Task: estimate the r2SCAN+rVV10 with HSE06 band edges result for a GaAs(110)/Al5C3N(0001) heterostructure.
Answer: ΔEv (film relative to the substrate) 0.19 eV and ΔEc (film relative to the substrate) -0.80 eV

Q: What does r2SCAN+rVV10 with HSE06 band edges give for an InAs(110)/InOF(101) heterostructure?
A: The ΔEv (film relative to the substrate) is 3.12 eV and the ΔEc (film relative to the substrate) is 0.27 eV.

Q: What does r2SCAN+rVV10 with HSE06 band edges give for an AlInAs2(100) [zincblende (110)]/SiC(100) [F-43m] heterostructure?
A: The ΔEv (film relative to the substrate) is 0.81 eV and the ΔEc (film relative to the substrate) is -0.02 eV.

Task: estimate the r2SCAN+rVV10 with HSE06 band edges result for a Cu2ZnSiS4(010)/ZnTe(110) heterostructure.
Answer: ΔEv (film relative to the substrate) -0.44 eV and ΔEc (film relative to the substrate) 0.22 eV

Task: estimate the r2SCAN+rVV10 with dielectric-dependent hybrid r2SCAN band edges result for an AlP(110)/CuGaS2(110) heterostructure.
Answer: ΔEv (film relative to the substrate) -0.25 eV

Q: What does r2SCAN+rVV10 with HSE06 band edges give for a TiO2(100) [P42/mnm]/MgB4(101) heterostructure?
A: The ΔEv (film relative to the substrate) is -3.24 eV and the ΔEc (film relative to the substrate) is -0.54 eV.

Q: What does r2SCAN+rVV10 with HSE06 band edges give for a La2Hf2O7(110)/Te(10-10) heterostructure?
A: The ΔEv (film relative to the substrate) is -2.09 eV and the ΔEc (film relative to the substrate) is 3.40 eV.

Task: estimate the r2SCAN+rVV10 with HSE06 band edges result for a Ba2ZnN2(001)/Mg2SiO4(101) heterostructure.
Answer: ΔEv (film relative to the substrate) 4.10 eV and ΔEc (film relative to the substrate) -1.50 eV

Task: estimate the r2SCAN+rVV10 with HSE06 band edges result for a KNdS2(0001)/MgB7(011) heterostructure (remark: 4f levels left out).
Answer: ΔEv (film relative to the substrate) 0.47 eV and ΔEc (film relative to the substrate) 1.39 eV

Q: What does r2SCAN+rVV10 with HSE06 band edges give for Pnnm InS(010) on P-3m1 La2O3(0001)?
A: The ΔEv (film relative to the substrate) is 0.92 eV and the ΔEc (film relative to the substrate) is -2.46 eV.

Task: estimate the r2SCAN+rVV10 with HSE06 band edges result for a BiScO3(010)/ScAlN2(010) [wurtzite (10-10)] heterostructure.
Answer: ΔEv (film relative to the substrate) -1.48 eV and ΔEc (film relative to the substrate) -2.10 eV

Task: estimate the r2SCAN+rVV10 with HSE06 band edges result for a BaF2(110)/BaZrN2(001) heterostructure.
Answer: ΔEv (film relative to the substrate) -5.57 eV and ΔEc (film relative to the substrate) 1.28 eV